Computed values

| Formula | Space group | System | Method | Remark | Substitution energy [eV] |
|---|---|---|---|---|---|
| TlSbP$_2$S$_6$ | P2$_1$, #4 | Br$_{S}$ (site 4 of 6), 1 in every 24 substituted | GAM | doubtful: it includes the strain energy of another functional's geometry | 0.9 |